Simulation summary

WC gives SrNbNO$_2$ (space group P4/mmm, tetragonal) an E − E(Ima2) of 76.59 meV per atom.